r2SCAN run on LaPt4ZnAl2 in R-3m finished: σ_abs/V for a small spherical nanoparticle in water at λ = 400–700 nm = 21 μm²/μm³, σ_abs/V for a small spherical nanoparticle in water at λ = 700–1350 nm = 3.6 μm²/μm³
r2SCAN run on pyrite-type PtSb2 in Pa-3 finished: σ_abs/V for a small spherical nanoparticle in water at λ = 400–700 nm = 7.0 μm²/μm³, σ_abs/V for a small spherical nanoparticle in water at λ = 700–1350 nm = 1.8 μm²/μm³
r2SCAN run on YSc2PtGa3Ge2 in Amm2 finished: σ_abs/V for a small spherical nanoparticle in water at λ = 400–700 nm = 11 μm²/μm³, σ_abs/V for a small spherical nanoparticle in water at λ = 700–1350 nm = 4.2 μm²/μm³
r2SCAN run on orthorhombic Ba4NiZn3 in Pmm2 finished: σ_abs/V for a small spherical nanoparticle in water at λ = 400–700 nm = 36 μm²/μm³, σ_abs/V for a small spherical nanoparticle in water at λ = 700–1350 nm = 7.3 μm²/μm³
r2SCAN run on Pd6Bi in R-3m finished: σ_abs/V for a small spherical nanoparticle in water at λ = 400–700 nm = 19 μm²/μm³, σ_abs/V for a small spherical nanoparticle in water at λ = 700–1350 nm = 4.4 μm²/μm³
r2SCAN+U run on tetragonal CeBi2O4Te in P4/mmm finished: σ_abs/V for a small spherical nanoparticle in water at λ = 400–700 nm = 5.9 μm²/μm³, σ_abs/V for a small spherical nanoparticle in water at λ = 700–1350 nm = 2.4 μm²/μm³
r2SCAN run on ScZrPd6 in P4/mmm finished: σ_abs/V for a small spherical nanoparticle in water at λ = 400–700 nm = 7.5 μm²/μm³, σ_abs/V for a small spherical nanoparticle in water at λ = 700–1350 nm = 1.4 μm²/μm³
r2SCAN run on orthorhombic Y4SnCBi in Cmcm finished: σ_abs/V for a small spherical nanoparticle in water at λ = 400–700 nm = 14 μm²/μm³, σ_abs/V for a small spherical nanoparticle in water at λ = 700–1350 nm = 7.5 μm²/μm³
r2SCAN+U run on triclinic YbVO3 in P-1 finished: σ_abs/V for a small spherical nanoparticle in water at λ = 400–700 nm = 3.5 μm²/μm³, σ_abs/V for a small spherical nanoparticle in water at λ = 700–1350 nm = 8.1 μm²/μm³
r2SCAN run on monoclinic La4Pd5Pt2 in P2/m finished: σ_abs/V for a small spherical nanoparticle in water at λ = 400–700 nm = 13 μm²/μm³, σ_abs/V for a small spherical nanoparticle in water at λ = 700–1350 nm = 6.5 μm²/μm³
r2SCAN run on LaRhAs in P63/mmc finished: σ_abs/V for a small spherical nanoparticle in water at λ = 400–700 nm = 19 μm²/μm³, σ_abs/V for a small spherical nanoparticle in water at λ = 700–1350 nm = 7.4 μm²/μm³
r2SCAN run on CaZn4 in Cmcm finished: σ_abs/V for a small spherical nanoparticle in water at λ = 400–700 nm = 20 μm²/μm³, σ_abs/V for a small spherical nanoparticle in water at λ = 700–1350 nm = 3.4 μm²/μm³
r2SCAN run on orthorhombic Mg5Au2Sn2 in Cmce finished: σ_abs/V for a small spherical nanoparticle in water at λ = 400–700 nm = 9.9 μm²/μm³, σ_abs/V for a small spherical nanoparticle in water at λ = 700–1350 nm = 2.6 μm²/μm³
r2SCAN+rVV10 run on orthorhombic Ba3Pd2P3 in Cmcm finished: σ_abs/V for a small spherical nanoparticle in water at λ = 400–700 nm = 13 μm²/μm³, σ_abs/V for a small spherical nanoparticle in water at λ = 700–1350 nm = 5.9 μm²/μm³
r2SCAN run on hexagonal YCo3Zn2 in P6/mmm finished: σ_abs/V for a small spherical nanoparticle in water at λ = 400–700 nm = 18 μm²/μm³, σ_abs/V for a small spherical nanoparticle in water at λ = 700–1350 nm = 5.0 μm²/μm³
r2SCAN run on monoclinic Au4InGaBi2 in P2/m finished: σ_abs/V for a small spherical nanoparticle in water at λ = 400–700 nm = 10 μm²/μm³, σ_abs/V for a small spherical nanoparticle in water at λ = 700–1350 nm = 1.6 μm²/μm³